Simulation summary

formula  space group  case  functional  substitution energy [eV]
anti-CdI2-type Ta<sub>2</sub>C  -  La<sub>Ta</sub> center, on 1 of 18 sublattice sites  PET-OMat-S (machine-learned potential)  4.0
B1 C4 Cu1 N4  P-43m, #215  F<sub>N</sub> center, on 1 of 16 sublattice sites  DFT (PBEsol)  1.3